Calculated properties

Si(100)-(2×1), with one H on each dimer atom, then modified (H replaced by Br: 3.4 per nm²), recoil ejection of Br from the surface, kick along the outward normal to the Br atom, which has 1 Br-Si bond to the surface and is outermost, 1.18 nm² cell at 0 K, one trajectory after a recoil of 5.018 eV by r2SCAN molecular dynamics -> displacement of Br along the outward surface normal after 16.19 fs 0.54 Å, displacement of Br along the outward surface normal after 31.59 fs 1.00 Å, displacement of Br along the outward surface normal after 53.59 fs 1.54 Å, displacement of Br along the outward surface normal after 77.79 fs 2.01 Å, displacement of Br along the outward surface normal after 110.79 fs 2.51 Å